{"compound": "amorphous In-Zn oxide (In:Zn = 2:1)", "system": "metal atom (of those within 4 Å) whose 1s level changes most at an O vacancy (charge +2)", "method": "HSE06 ΔSCF on r2SCAN geometries", "remark": "not checked against measurements; a learned potential made the glass; without the cell's charged background, about 0.2 eV higher per unit of positive charge; some sites include a lasting rearrangement of the glass", "average Zn 2p chemical shift at 11 zinc sites from the mean zinc binding energy in the defect-free film [eV]": 0.33, "min. ΔBE(Zn 2p) (11 Zn sites, vs. mean Zn BE of the defect-free film) [eV]": -0.21, "shift in Zn 2p core-electron binding energy (ΔCEBE) from the Zn average of the film without defects, maximum of 11 zinc sites [eV]": 0.75, "average Zn 2p binding energy shift of the 5 Zn atoms coordinated by 3 O, with respect to the Zn average in the defect-free film [eV]": 0.63, "average Zn 2p binding energy shift of the 5 Zn atoms coordinated by 4 O, with respect to the Zn average in the defect-free film [eV]": 0.14}
{"compound": "Ge (Fd-3m) with Zn on 3.12% of the Ge sites (1.4×10²¹ cm⁻³)", "system": "periodic array of neutral dopants, at the undoped r2SCAN lattice, no spin-orbit coupling, conduction band edge taken at L", "method": "HSE06 on r2SCAN geometries", "remark": "this method missed its lab check; the band edge that is followed isn't the host's outermost in this method", "computed Eg(charged) − Eg(neutral) for the undoped host with as many holes in jellium [eV]": -0.034}